DFT results

Task: estimate the r²SCAN+D3(BJ) result for a neutral Ti vacancy in a sheet of GeTiTe<sub>3</sub> (30-atom simulation cell).
Answer: work function Φ 5.1 eV

Q: What does r²SCAN+rVV10 give for a (10-10)-oriented Mg<sub>4</sub>Rh<sub>2</sub>Ag<sub>3</sub> surface (P-3m1, #164) (7.7 Å thick layer)?
A: The work function Φ is 4.0 eV.

Q: What does mBEEF give for a (100)-oriented slab of LaZnAs<sub>2</sub> (approximately 8 Å thick, indexed in the ordered unit cell, with Cd on the outermost Zn sites)?
A: The work function Φ is 4.1 eV.

Task: estimate the PBEsol result for a (10-10)-oriented Ca<sub>6</sub>PdBi<sub>2</sub> surface (P-62m, #189) (7.2 Å thick layer).
Answer: work function Φ 3.0 eV

Q: What does r²SCAN+rVV10 give for a (110)-oriented Rh<sub>8</sub>Ni surface (I4/mmm, #139) (22.5 Å thick layer)?
A: The work function Φ is 5.2 eV.

Q: What does r2SCAN give for a (001) film of ScTiSi (about 7 Å thick (on the ordered crystal's own axes), with Y for the outermost Sc)?
A: The work function Φ is 2.5 eV.

Task: estimate the LDA result for the (110) surface of YSc4 (I4/m) (10.4 Å film).
Answer: work function Φ 3.2 eV

Task: estimate the PBEsol result for a (10-10)-oriented MoNi<sub>3</sub> surface (P6<sub>3</sub>/mmc, #194) (13.0 Å thick layer).
Answer: work function Φ 4.7 eV

Q: What does r²SCAN+rVV10 give for a 2D form of ZnIn<sub>2</sub>S<sub>4</sub> (zinc indium sulfide) (remark: doubtful)?
A: The work function Φ is 4.1 eV.

Q: What does r2SCAN give for a (001)-oriented AuZn surface (P2<sub>1</sub>3, #198) (5.0 Å thick layer)?
A: The work function Φ is 4.6 eV.

Q: What does PBEsol give for a (110)-oriented Pd<sub>2</sub>AgGa surface (P4/mmm, #123) (4.1 Å thick layer)?
A: The work function Φ is 4.5 eV.

Q: What does TM give for a (001)-oriented CoS<sub>2</sub>Cl<sub>2</sub> surface (C2/m, #12) (20.9 Å thick layer) (remark: doubtful: a missing or small moment may come from starting with too little spin, or none)?
A: The work function Φ is 5.8 eV.

Task: estimate the r2SCAN result for the (110) surface of La3Zn2Al (P4/mmm) (5.2 Å film).
Answer: work function Φ 2.8 eV

Task: estimate the PBEsol result for a (010)-oriented Ti<sub>2</sub>Pd<sub>3</sub> surface (Cmcm, #63) (4.7 Å thick layer).
Answer: work function Φ 4.5 eV

Task: estimate the r2SCAN result for the (10-10) surface of CoPt5 (P-62m) (16.4 Å film).
Answer: work function Φ 5.2 eV

Task: estimate the SCAN+rVV10 result for the (100) surface of SrInP (Pnma) (14.8 Å film).
Answer: work function Φ 4.1 eV